Relaxed structures from a DFT study of the aqueous cleavage of the Si-Br bond of Si(SiH3)3-Br (a cluster model of silicon after a halogen's etch) by acid hydrolysis with H3O⁺; 6 further explicit waters

They can include metastable forms and fragments. Learned potentials proposed many of the starting structures.

The reactants' complex (1 Br, 24 H, 7 O and 4 Si atoms, charge +1, singlet), relaxed in B3LYP-D4 in a continuum of water:
36
pbc="F F F"
Si -0.043 3.488 0.013
Si 0.064 1.977 -1.778
Si 2.143 1.878 -2.87
Si -1.007 -0.099 -1.569
Br -1.35 3.034 -3.318
O -1.717 0.902 1.705
O 0.651 0.098 2.071
O -1.648 -3.348 0.758
O 2.03 0.73 0.001
O -3.302 -1.268 1.589
O 2.524 -1.874 -0.438
O 0.77 -2.464 1.673
H 0.598 4.754 -0.437
H 0.657 3.007 1.227
H -1.463 3.773 0.334
H 2.03 2.482 -4.224
H 2.581 0.467 -3.023
H 3.173 2.629 -2.107
H -2.45 0.116 -1.298
H -0.875 -0.798 -2.876
H -0.419 -0.95 -0.513
H -2.337 0.122 1.679
H -1.618 -3.432 -0.209
H -0.328 0.43 1.94
H 1.206 0.432 1.276
H 0.655 -0.916 1.989
H -2.032 1.473 2.423
H -1.934 -4.22 1.076
H 2.308 -0.192 -0.255
H 2.846 1.212 0.206
H -2.758 -2.021 1.26
H -4.001 -1.155 0.928
H 2.154 -2.201 -1.272
H 1.913 -2.201 0.261
H -0.096 -2.844 1.374
H 1.076 -3.023 2.404

The products' complex (1 Br, 24 H, 7 O and 4 Si atoms, charge +1, singlet), relaxed in B3LYP-D4 in a continuum of water:
36
pbc="F F F"
Si -3.745 -0.332 -0.885
Si -1.904 -1.43 0.086
Si -1.3 -3.343 -1.136
Si -2.322 -1.96 2.339
Br 0.384 3.531 -1.887
O 3.103 0.02 -1.336
O 2.024 1.598 1.704
O -0.544 -0.415 0.008
O 0.76 0.346 -2.121
O -0.42 2.088 0.961
O 1.983 -0.893 1.049
O 3.184 2.631 -0.36
H -4.936 -1.22 -0.841
H -4.051 0.919 -0.141
H -3.453 0.017 -2.3
H -0.999 -2.985 -2.547
H -0.097 -3.978 -0.536
H -2.424 -4.315 -1.11
H -3.498 -2.864 2.433
H -1.142 -2.639 2.937
H -2.602 -0.724 3.118
H 3.347 0.929 -1.05
H 2.93 -0.459 -0.495
H 1.781 0.195 -1.837
H 2.074 0.589 1.538
H 2.552 2.042 0.95
H -0.324 2.652 0.154
H -0.609 0.487 0.428
H 0.208 -0.007 -1.348
H 0.611 1.338 -2.133
H -1.091 2.513 1.52
H 1.055 1.846 1.531
H 1.053 -0.936 0.728
H 2.09 -1.601 1.703
H 3.875 3.307 -0.264
H 2.446 3.055 -0.859

An intermediate (1 Br, 24 H, 7 O and 4 Si atoms, charge +1, singlet), relaxed in B3LYP-D4 in a continuum of water:
36
pbc="F F F"
Si -0.365 3.592 -1.178
Si -0.35 1.319 -1.735
Si 0.779 0.669 -3.678
Si -2.198 0.043 -1.079
Br -2.247 2.225 -3.668
O 2.32 -0.978 2.213
O -1.437 -0.125 2.978
O 0.163 -2.189 2.702
O 0.924 0.767 -0.511
O 0.715 1.315 2
O 1.831 -1.647 -0.469
O -0.234 -3.295 0.358
H -1.718 4.028 -0.754
H 0.087 4.421 -2.323
H 0.568 3.848 -0.041
H 1.094 1.844 -4.527
H -0.022 -0.306 -4.46
H 2.07 0.009 -3.324
H -3.334 0.904 -0.665
H -2.641 -0.87 -2.163
H -1.84 -0.809 0.094
H 2.414 -1.199 1.26
H 1.087 -1.713 2.545
H -1.779 0.039 3.872
H -2.217 -0.143 2.399
H -0.513 -1.449 2.832
H 1.987 -0.054 2.217
H -0.059 -2.653 1.831
H 1.274 -0.189 -0.546
H 0.817 1.019 0.47
H -0.111 0.941 2.39
H 0.738 2.255 2.236
H 2.321 -1.947 -1.25
H 1.116 -2.307 -0.308
H -1.1 -3.104 -0.04
H -0.138 -4.261 0.324
